{"formula": "amorphous In-Ga-Zn oxide (In:Ga:Zn = 1:4:1)", "case": "O atom (bonded to 1 In, 2 Ga and 1 Zn; to 2 Ga and 1 Zn without the defect; 2.39 Å from the defect) at an O vacancy with one H 2.6 Å away (charge -1; as H on metal; the missing O was bonded to 1 In and 2 Ga; the metals nearest to the vacant site are Ga at 1.4 Å, In at 1.9 Å, Ga at 2.1 Å, Zn at 3.1 Å and Ga at 3.4 Å)", "xc": "r2SCAN", "remark": "not checked against measurements; a learned potential made the glass; metals trap two of the electrons, and in HSE06 such forms are almost never as stable as charge +1; without the cell's charged background, about 0.2 eV higher per unit of positive charge; with the core hole its sign may differ", "O 1s binding energy shift in the initial-state approximation, relative to the O mean in the pristine film [eV]": -0.01, "initial-state O 1s core-level binding energy shift relative to the same atom in the defect-free structure [eV]": 0.01}
{"formula": "a-GaZnO (Ga:Zn = 5:1)", "case": "Ga atom (neighbours O at 1.80, 1.83, 1.85 and 1.86 Å; nearest metal Ga at 3.12 Å; 4.22 Å from the defect) at an O vacancy holding one H (charge 0; as H on metal; the missing O was bonded to 3 Ga and 1 Zn; nearest metals Ga at 1.6 Å, Ga at 1.9 Å, Ga at 2.0 Å, Zn at 2.6 Å and Ga at 3.5 Å)", "xc": "HSE06 on r²SCAN geometries", "remark": "a learned potential made the glass; this form is never the stable one in HSE06", "s-like net spin within the atom's PAW radius [electrons]": 0.005, "p spin population ρ_p inside the atom's PAW sphere [electrons]": 0.004, "atomic d spin population ρ_d within the PAW radius [electrons]": 0.001}
{"formula": "wurtzite AlN co-doped with 25% Mg and 25% Hf on the cation sublattice, with the dopants forming complete columns along the c axis", "case": "σ = 0, Al24Mg12Hf12N48 supercell", "xc": "LDA", "basal-plane static dielectric constant at fixed strain": 9.41, "static dielectric constant along c at fixed strain": 17.18}
{"formula": "neutral aqueous hydrolysis of ScF2(H2O)–NHSc(OH)2(H2O) (a cluster mimicking ScN) at the Sc–N bond", "case": "pure-water hydrolysis, 3 explicit water molecules added", "xc": "ωB97M-V/C-PCM//B3LYP-D4", "remark": "this method missed its lab check; includes the metal's uptake of water; the metal may hold too few waters; forms with a further bridge, which can be much lower, were left out", "reactant-complex free energy at 25 °C, referenced to the free reactants [kJ mol⁻¹]": -103.3, "Gibbs free energy of the TS relative to separated reactants, Sc-N cleavage with H transfer, at 25 °C [kJ mol⁻¹]": -62.3, "Gibbs free energy change from the separated reactants to the product complex at 25 °C [kJ mol⁻¹]": -178.9}
{"formula": "4H-SiC(000-1) with one H on each top C atom, after adsorbing 4.1 HF per nm²", "case": "removal of one surface atom as SiF3(g), 0.98 nm² surface cell", "xc": "rev-vdW-DF2//r²SCAN+rVV10", "remark": "not checked against measurements; a rebuilt layer, which a real surface needn't reach; an upper bound; on the hexagonally stacked one of this polytype's two terraces", "E_removal (easiest site found, any ligands from the surface) [eV]": 3.99}
{"formula": "the reaction Ir(EtCp)(chd)* → Ir(EtCp)* + chd* on Ir(100)", "case": "chd: 1,3-cyclohexadiene", "xc": "optB88-vdW//rev-vdW-DF2", "remark": "this method puts whole depositions too far uphill; an adsorbed state has a lower form, perhaps behind a barrier", "Δ_rE for separately adsorbed species [eV]": -4.12}
{"formula": "tetragonal (P42/nmc) Hf0.75Zr0.25O2 with Gd on 12.5% of the cation sites and compensating vacancies on 3.12% of the O sites", "case": "stress-free, one quasi-random Hf21Zr7Gd4O62 cell", "xc": "r²SCAN+rVV10", "remark": "the cell is held, and may deform if free; nearer to cubic than to tetragonal", "effective polar vibrational mode frequency [cm⁻¹]": 230}
{"formula": "gas-phase addition MoO2(acac)2 + Si2H6 → Mo(SiH3O)2(acac)2", "case": "acac: acetylacetonate", "xc": "ωB97X-D3(BJ)", "Hirshfeld charge of Mo in the first reactant [e]": 0.93, "length of the reacting Si–Si bond in the second reactant [Å]": 2.33, "bond order (Mayer) of the second reactant's Si-Si bond involved in the reaction": 0.95, "Hirshfeld stockholder charge on the Si atom where the second reactant reacts [e]": 0.2}
{"formula": "splitting of CHCO* into CH* + CO* on the mixed aluminum/ruthenium-terminated RuAl(110) surface", "xc": "optB88-vdW//rev-vdW-DF2", "remark": "the same calculation in rev-vdW-DF2 missed its lab check", "intrinsic activation energy of the surface step, from the adsorbed reactant [eV]": 0.41}
{"formula": "CH3NC(CH3)NCH2 adsorbed on the Al-terminated NiAl(100) surface", "xc": "optB88-vdW//rev-vdW-DF2", "remark": "the same calculation in rev-vdW-DF2 missed its lab check on binding energies", "harmonic ΔG_ads at 200 °C, 10 Pa [eV]": -2.79, "harmonic ΔG_ads at 300 °C, 10 Pa [eV]": -2.47, "harmonic ΔG_ads at 400 °C, 10 Pa [eV]": -2.16}
{"formula": "N monomer on Zr(0001)", "xc": "PBEsol", "hcp−fcc hollow-site energy difference [eV]": 0.015}
{"formula": "tetragonal Al2AsSb", "sg": "P-4m2", "case": "interstitial sodium (Na_i), alloy with ordered site occupancies", "xc": "r²SCAN+rVV10", "Bader charge of the Na atom in charge state +1 [e]": 0.79}